Calculated properties

- the reaction Al(CH3)2(Cp)* → Al(CH3)2* + (Cp)* on Al/Ru-terminated RuAl(110): RPBE//rev-vdW-DF2 (remark: this method puts whole depositions too far uphill; an adsorbate's ring lies on the surface, and has nearly left its metal) reaction energy with each species adsorbed separately -0.52 eV
- Ti(0001) with 3.4×10¹⁴ cm⁻² I adsorbed on the terrace, etch step *TiI + *I → TiI2(g) (the Ti is an adatom, and takes I from the terrace), surface area of 1.19 nm² per cell: rev-vdW-DF2//r2SCAN+rVV10 (remark: not checked against measurements; its electronic state is in doubt; r2SCAN+rVV10's magnetism here may be an artefact; the product is barely a minimum) energy change of the surface reaction up to the adsorbed products, without desorption -0.11 eV
- amorphous InGaZnO₄ with 6.9 OH groups per square nanometer, reaction O-H* + O-Ta(NtBu)(NEt2)2* → (O)2Ta(NtBu)(NEt2)* + HNEt2 (later ligand exchange; following O-H* + Ta(NtBu)(NEt2)3 → O-Ta(NtBu)(NEt2)2* + HNEt2; the grafted Ta is bonded to two O of the surface), A = 1.16 nm² per surface cell: HSE06-D3(BJ)//r2SCAN+rVV10 (remark: not checked against measurements; one patch of a glass that a learned potential made) net reaction energy to the desorbed, separated products 1.24 eV, pre-desorption reaction energy (to adsorbed products) 0.88 eV, product desorption energy 0.36 eV
- amorphous SiOCN with 11 at.% H (Si₄₀O₄₀N₁₈C₁₀H₁₄ model), reaction Si-C + CH3OH → Si-OCH3 + H-C of one molecule with one Si-C bond, lowest-lying among such bonds considered: PBE0-D3(BJ) on r2SCAN+rVV10 geometries (remark: the same calculation in r2SCAN+rVV10 missed its lab check on reaction energies; the glass is a bond-switching model) Δ_rE relative to the infinitely separated molecule and glass, negative if exoergic -3.30 eV
- dissociation of adsorbed Si₂H₆ into 2 adsorbed SiH₃ on Ru(0001) at an acac precoverage of 2.5 nm⁻², 1.59 nm² cell, acac: acetylacetonate: optB88-vdW//rev-vdW-DF2 (remark: not checked against measurements; an adsorbate has partly split; an adsorbed state may be short-lived; it may split as it lands) reaction energy with each species adsorbed separately -0.29 eV
- reaction OH* → H* + O* on Ni-terminated δ-Ni2Si(100) (axes b < a < c) precovered with 13.4 Si per nm², in-plane cell area 1.05 nm²: r2SCAN+rVV10//rev-vdW-DF2 (remark: not checked against measurements; the surface itself rearranges) reaction energy with each species adsorbed separately -0.83 eV
- decomposition of surface-bound SiClCH₃ to surface-bound CH₃ and SiCl on silicon-terminated Mo₅Si₃(110): r2SCAN+rVV10//rev-vdW-DF2 (remark: not checked against measurements) reaction energy with each species adsorbed separately 0.29 eV
- Ti(CH₃)₂* dissociating to Ti(CH₃)* + CH₃* on Si/Ti-terminated C54 TiSi₂(131) in the a < b < c axis convention: RPBE//rev-vdW-DF2 (remark: this method puts whole depositions too far uphill) reaction energy with each species adsorbed separately 0.90 eV
- splitting of chemisorbed CH₃N(CH₂)CH₂ into adsorbed CH₃N(CH)CH₂ and a hydrogen adatom on Al-terminated NiAl(100): rev-vdW-DF2 (remark: not checked against measurements) reaction energy with each species adsorbed separately -0.04 eV
- the reaction SiH3Cl* → SiH3* + Cl* on Si-terminated tetragonal MoSi2(112) precovered with 3.6 (Cp) per nm², 1.65 nm² cell: optB88-vdW//rev-vdW-DF2 (remark: not checked against measurements; the layer rearranges into a higher form than its reference, and a lower one may exist; the search may have missed a lower arrangement of the layer) reaction energy with each species adsorbed separately -0.22 eV
- dimer-reconstructed Si(100)-(2×1) surface with each dimer atom capped by one I, etch step (*Si)2(*SiI)SiI + I(g) → Si-I-Si, with the radical bridging the two atoms whose bond has parted (I• breaking the Si-Si back bond), surface area of 1.18 nm² per cell: RPBE//r2SCAN+rVV10 (remark: not checked against measurements; includes the strain of a crowded layer; other bonds change too; the product isn't quite the equation's; without the halogen atom's spin-orbit coupling) E_rxn at the lowest-energy site found, separated reactants → product 1.68 eV
- bare C-type (bixbyite) In₂O₃(111), etch step *InCl + HCl(g) → *InCl-Cl + H (on 1 O) (HCl splitting its H-Cl bond; once the site has reacted with 1 HCl), simulation cell of 1.78 nm²: RPBE//r2SCAN+rVV10 (remark: not checked against measurements; other bonds change too; the product isn't quite the equation's) reaction energy from separated reactants to product -0.55 eV
- CH₄(ads) → CH₃(ads) + H(ads) on the Rh(100) surface: RPBE//rev-vdW-DF2 (remark: not checked against measurements) reaction energy with each species adsorbed separately 0.28 eV
- decomposition of surface-bound CH₃NCCH₂ to surface-bound CH₃N and CH₂C on aluminum-terminated Ni₂Al₃(101̄1): rev-vdW-DF2 (remark: not checked against measurements) reaction energy with each species adsorbed separately -0.52 eV
- glassy ZnSnO₃, reaction Sn-O + NH3 → Sn-NH2 + H-O of one molecule with one Sn-O bond, average of 3 typical bonds: r2SCAN on r2SCAN+rVV10 geometries (remark: the same calculation in r2SCAN+rVV10 missed its lab check on reaction energies; a learned potential made the glass; the search is unsure in glasses with a metal; at some sites the attacked bond doesn't fully break; at some sites the energy may include a settling of the glass; at some sites it includes a lasting rearrangement of the glass) Δ_rE relative to the infinitely separated molecule and glass, negative if exoergic 1.82 eV
- loss of one H from SiHOC(CF₃)(CHC(CF₃)(O))* to form SiOC(CF₃)(CHC(CF₃)(O))* and H* on iridium (100): rev-vdW-DF2 (remark: not checked against measurements) reaction energy with each species adsorbed separately -0.27 eV